formula	symmetry	case	theory	remark	result
RhNi3Al4	P4/mmm, no. 123	-	r2SCAN	-	a 2.905 Å; c-axis lattice parameter 11.51 Å; density ρ 6.617 g/cm3; average nearest-neighbor distance ⟨d_NN⟩ 2.495 Å; shortest interatomic distance 2.481 Å
Ba3SrNb2O9	P-3m1, no. 164	Y atom occupying a Ba lattice site (YBa) (12-fold site), on 1 of 9 sublattice sites	HSE06	doubtful: it includes the strain energy of another functional's geometry	substitution energy E_sub 1.51 eV
Pd8GaTe2(010) surface	P-1, no. 2	12.0 Å thick layer	HSE06	doubtful: it includes the strain energy of another functional's geometry	specific surface energy 1.00 J m⁻²
HfNiAl	P-62m	-	r2SCAN	-	V/N 15.4 Å³/atom
NbAgIn2	P4/mmm, no. 123	Mg atom occupying an Ag lattice site (MgAg), on 1 of 8 sublattice sites	r2SCAN+D3(BJ)-ATM	-	substitution energy E_sub -0.01 eV
ScAuSnS2Se(010) surface	Cmcm, no. 63	21.0 Å thick layer	vdW-DF2	-	CBM depth below vacuum 4.26 eV
BaCaZnIn	F-43m, no. 216	-	SOGGA	-	electronic density of states near the Fermi level (within about 0.4 eV) 0.754 states/eV per atom
CaAl2Te4(100) surface	P4/nbm, no. 125	8.0 Å thick layer	r2SCAN	-	CBM depth below vacuum 3.62 eV